Simulation summary

r2SCAN+rVV10 run on Ti₃InN(100) on a CaCN₂(011̄2) substrate finished: minimum distance across the interface d_min = 2.04 Å, interface dipole (ID) = 0.690 eV
r2SCAN run on VSi2 on CdZnTe2(110) finished: interface energy = 1.57 J/m^2
r2SCAN+rVV10 with HSE06 band edges run on CoSi₂(111)/monolayer WS₂ (remark: this method failed a lab check: a barrier's change between two contacts, against spectra) finished: electron Schottky barrier = 1.29 eV, hole Schottky barrier = 0.781 eV
r2SCAN+rVV10 run on Ca(110) on a Si₂CN₄(100) substrate finished: minimum distance across the interface d_min = 2.30 Å, interface dipole (ID) = -0.607 eV
r2SCAN+rVV10 run on Mo₂N(101) on a CoSi₂(111) substrate finished: W_sep = 4.39 J/m^2, minimum distance across the interface d_min = 2.40 Å, work function of the film minus that of the substrate = -1.23 eV
r2SCAN+rVV10 with HSE06 band edges run on P-3m1 NiTe2(0001) on C2/m Lu2Si2O7(110) (remark: this method failed a lab check: a barrier's change between two metals on one substrate) finished: electron Schottky barrier = 3.33 eV, hole Schottky barrier = 3.39 eV
r2SCAN+rVV10 run on LaCuO₃(101̄4) on a LaRh(010) substrate finished: W_sep = 3.95 J/m^2, minimum distance across the interface d_min = 2.10 Å, work function of the film minus that of the substrate = 3.01 eV
r2SCAN+rVV10 run on I-42d CuGaSe2(110) on P-4m2 AlGaAs2(100) [zincblende (110)] finished: W_sep = 1.54 J/m^2, minimum distance across the interface d_min = 2.35 Å, interface dipole (ID) = 0.0494 eV